At the r2SCAN level, the (010) surface of Ba2YInTe5 in Cmc21 shows a surface formation energy of 0.3 J m⁻².
At the r2SCAN level, the (010) surface of La2PdCu5 in Cmcm shows a surface formation energy of 1.0 J m⁻².
According to r²SCAN+rVV10, the (20-1) facet of monoclinic MnGe2Se4 in C2/m has a surface formation energy of 0.3 J m⁻².
According to r2SCAN, the (010) facet of orthorhombic Sm3GaS6 in Pnnm has a surface formation energy of 0.7 J m⁻².
At the r2SCAN level, the (221) surface of TiRh3 in Pm-3m shows a surface formation energy of 2.5 J m⁻².
According to r2SCAN, the (021) facet of orthorhombic Y2InGaGe in Pmc21 has a surface formation energy of 1.1 J m⁻².
At the r2SCAN level, the (100) facet of tetragonal BaSr3Ti4O12 in I4mm shows a surface formation energy of 1.3 J m⁻².
According to r²SCAN+rVV10, the (102) facet of tetragonal Ag2MgGeTe4 in I-42m has a surface formation energy of 0.4 J m⁻².